Computed values

Al [Fm-3m], (110) surface, 17.0 Å film
functional: PBEsol+D3(BJ)
remark: doubtful
density of states within about 0.2 eV of the Fermi level: 0.505 states/eV per atom

Hf2TiNbN4 [#31], sodium replacing hafnium (Na_Hf) (site 2 of 2), 25% Na
functional: PBE
lattice constant a: 3.069 Å
lattice constant b: 10.72 Å
lattice constant c: 5.329 Å
mean distance from the doped site to its 6 nearest neighbours: 2.318 Å
change in volume per atom: -0.002 %

Ga3PAsSb(11-20) surface [#156], 8.1 Å film
functional: PBEsol
mean distance to the nearest neighbour: 2.424 Å
distance between the film's outermost nuclei: 7.216 Å
shortest distance between two atoms: 2.320 Å

WMoSe2Te2 [#187], neutral tungsten antisite on the molybdenum site (W_Mo), 24-atom cell, from the pure elements
functional: SevenNet-l3i5 (machine-learned potential)
remark: doubtful: it includes the strain energy of another functional's geometry
defect formation energy: 0.61 eV

MoTe2 [Pa-3], (001) surface, 6.8 Å film
functional: PBE
remark: doubtful: the cells may differ in a second way, such as a distortion that only some of them made, so their differences needn't come from the stated change
mean distance to the nearest neighbour: 2.790 Å
distance between the film's outermost nuclei: 3.343 Å
shortest distance between two atoms: 2.788 Å

1T-HfSe2 [P-3m1], sheet, 1 layer
functional: LDA
mean electron mass: 0.31 electron masses

PbSi5C6(10-10) surface [#157], 4.8 Å film
functional: SevenNet-l3i5+D3(BJ) (machine-learned potential)
surface energy: 2.95 J/m²

Ga4AlAsP3Sb [Cm]
functional: PBE+D3(BJ)
remark: doubtful: it includes the strain energy of another functional's geometry
energy of formation: -0.34 eV per atom